Within DFT (PBEsol), a Ti-on-Al substitution (Ti_Al) in Al2 P4 Sr3 [C2/c, #15] (Ti doping level: 12.5%) is found to have a calculated largest gap near EF of 1.034 eV and a calculated occupied-unoccupied gap of 0.000 eV.
A neutral vacant Ni site (Vac_Ni) (next to 4 Fe, 4 Ni and 4 Pt) in Fe3 Ni3 Pt2 [Pmmm, #47] (periodic cell with 32 atoms) was studied in BEEF-vdW (remark: doubtful), where its total magnetic moment per cell equals 44.66 μB.
Al3 Co3 Nb1 Ta1 [P4mm, #99] was studied in r2SCAN meta-GGA, where its electronic DOS in a window of about ±0.4 eV centered on the Fermi energy equals 0.610 states/eV per atom, its spin polarization near EF equals -8.69 % and its maximum site-projected spin moment equals 1.394 μB.
Al4 La1 Pd2 Si1 [P4/nmm, #129] was studied in WC, where its electronic DOS in a window of about ±0.4 eV centered on the Fermi energy equals 0.361 states/eV per atom.
A neutral Te-on-Cd antisite defect (Te_Cd) (site 3 of 5) in ordered CdS0.2Te0.8 [Cm, #8] (30-atom supercell, referenced to the pure elements) was studied in r²SCAN+D4, where its E_form equals 2.51 eV.
Within r2SCAN meta-GGA, an As-on-Pd substitution (As_Pd) in Ge1 Ni1 Pd1 [P4/nmm, #129] (1 in every 8 substituted) is found to have an energy of substitution of 2.48 eV.
Within BEEF-vdW, a Sb-on-P substitution (Sb_P) in skutterudite YRu4P12 (1 in every 24 substituted) (remark: doubtful: it includes the strain energy of another functional's geometry) is found to have an energy of substitution of 1.28 eV.
Ba2Zn [I4/mmm] was studied in rMS-RPBEl, where its electronic DOS in a window of about ±0.4 eV centered on the Fermi energy equals 0.963 states/eV per atom.
Within rev-vdW-DF2, the Ga1 La1 Pd2 (11-20) surface [R-3m, #166] (8.8 Å thin film) is found to have a work function of 3.91 eV.
Co1 Sc5 [P-1, #2] was studied in r2SCAN meta-GGA, where its electronic DOS in a window of about ±0.4 eV centered on the Fermi energy equals 1.154 states/eV per atom.
Within HSE06 hybrid DFT, a Sb-on-P substitution (Sb_P) (site 2 of 2) in calcium monophosphide [P-62m, #189] (1 in every 36 substituted) is found to have a calculated largest gap near EF of 0.979 eV and a calculated occupied-unoccupied gap of 0.979 eV.
Within DFT-LDA, a Cd-on-Ga substitution (Cd_Ga) (5-fold site) in Ga6 Pu1 [P4/nbm, #125] (1 in every 24 substituted) (remark: not the ground state) is found to have an electronic DOS in a window of about ±0.4 eV centered on the Fermi energy of 1.220 states/eV per atom, a spin polarization near EF of 72.17 % and a maximum site-projected spin moment of 4.990 μB.
Within HISS+SOC, the Br2 Cl4 Cs2 Hf1 (100) surface [C2/m, #12] (12.7 Å thin film) (remark: doubtful: it includes the strain energy of another functional's geometry) is found to have a surface energy σ of 0.08 J m⁻².
A neutral vacant Mo site (Vac_Mo) in Au2 Mo1 Ni1 [P4mm, #99] (periodic cell with 32 atoms) was studied in HSE06 hybrid DFT, where its electronic DOS in a window of about ±0.4 eV centered on the Fermi energy equals 0.507 states/eV per atom.
A Si-on-C substitution (Si_C) (site 2 of 2) in ordered Hf0.5Ti3.5CN [Pmm2, #25] (1 in every 8 substituted) was studied in DFT (PBEsol), where its electronic DOS in a window of about ±0.4 eV centered on the Fermi energy equals 0.583 states/eV per atom.
A neutral vacant In site (Vac_In) (next to 3 Ag, 3 Au and 6 In) in Ag4 Au5 In3 [Cm, #8] (periodic cell with 36 atoms) was studied in DFT (PBEsol) (remark: doubtful: a label or description may not fit the structure that was computed), where its electronic DOS in a window of about ±0.4 eV centered on the Fermi energy equals 0.278 states/eV per atom.
the PbFCl-type NdSF (001) surface (20.4 Å thin film) was studied in DFT (PBEsol), where its magnetic moment equals 1.00 Bohr magnetons per atom.
Ag1 Pt1 Y2 [P4/mmm, #123] was studied in PET-OMAD-S (machine-learned potential), where its C44 equals 39.14 GPa, its isotropic Poisson ratio (VRH) equals 0.330, its polycrystalline P-wave velocity equals 3.791 km/s, its speed of sound (shear waves, polycrystal) equals 1.912 km/s and its Debye characteristic temperature from elastic data equals 228.8 K.
Within r2SCAN meta-GGA, a neutral vacant Mg site (Vac_Mg) (site 2 of 2) in ordered Mg0.375Cd0.375Zn0.25Se [P-4, #81] (periodic cell with 32 atoms) is found to have an average displacement of first-nearest-neighbor atoms away from the defect site of -0.080 angstrom and a maximum host-atom displacement of 0.136 angstrom.
the Mn1 Si1 Sr1 (100) surface [P4/nmm, #129] (3.9 Å thin film) was studied in HSE06 hybrid DFT (remark: doubtful), where its work function equals 3.36 eV.
Within r2SCAN meta-GGA, a neutral vacant Ga site (Vac_Ga) (site 2 of 3) in ordered Ga0.75Al0.25P0.75As0.25 [Pmm2, #25] (periodic cell with 32 atoms) is found to have an average displacement of first-nearest-neighbor atoms away from the defect site of -0.029 angstrom and a maximum host-atom displacement of 0.085 angstrom.
Within DFT (PBEsol), Ge2 Pd1 Zr2 [P4/mbm, #127] (remark: doubtful: the average over energy may be far from the value at the Fermi level itself, and can even change the other way) is found to have an electronic DOS in a window of about ±0.2 eV centered on the Fermi energy of 0.473 states/eV per atom.
Within DFT (PBEsol), the Hg2 U1 (10-11) surface [P6/mmm, #191] (9.8 Å thin film) is found to have an electronic DOS in a window of about ±0.2 eV centered on the Fermi energy of 1.983 states/eV per atom, a spin polarization near EF of 43.65 % and a maximum site-projected spin moment of 1.280 μB.
A Nb-on-W substitution (Nb_W) (next to 10 Si) in Ge1 Si7 Ta1 W3 [P4mm, #99] (Nb doping level: 8.33%) was studied in DFT (PBEsol), where its electronic DOS in a window of about ±0.4 eV centered on the Fermi energy equals 0.234 states/eV per atom.
Within r²SCAN+SOC, the Au2 Ba5 Rh1 (010) surface [Pbam, #55] (13.4 Å thin film) is found to have a calculated energy band gap of 0.00 eV.
Within DFT (PBEsol), a neutral Sc interstitial in Sc2AuGa3 [P3m1] (36-atom cell, from the pure elements) is found to have an E_form of 1.85 eV.
S1 Te1 W1 [R3m, #160] was studied in PET-MAD-S 1.6+D3(BJ) (machine-learned potential), where its mean atomic volume equals 21.4 Å³/atom.
Ga3 Hf4 V1 [I4/mcm, #140] was studied in DFT (PBEsol), where its electronic DOS in a window of about ±0.4 eV centered on the Fermi energy equals 0.955 states/eV per atom, its GH equals 59.97 GPa, its VRH-averaged elastic modulus E equals 156.7 GPa, its C11 equals 233.5 GPa, its C12 equals 111.2 GPa and its C13 equals 75.76 GPa.
Within optPBE-vdW, Ag substituting for Mn (12-fold site) in antiperovskite Mn4N [Pm-3m] (1 in 32) is found to have an electronic DOS in a window of about ±0.4 eV centered on the Fermi energy of 1.215 states/eV per atom, a spin polarization near EF of 11.62 %, a total magnetic moment per cell of 90.1 μB and a maximum site-projected spin moment of 3.628 μB.
Within PET-OMat-S (machine-learned potential), Rh4Co [C2/m] is found to have a mean atomic volume of 13.5 Å³/atom.
Within r2SCAN meta-GGA, the Ag1 Cl6 Co1 Rb2 (10-10) surface [P-3m1, #164] (11.8 Å thin film) is found to have an ionization energy of 5.16 eV.
the Ag1 Ca6 Ga5 (010) surface [Cmmm, #65] (23.0 Å thin film) was studied in HSE06 hybrid DFT (remark: doubtful: it includes the strain energy of another functional's geometry), where its surface energy σ equals 0.73 J m⁻².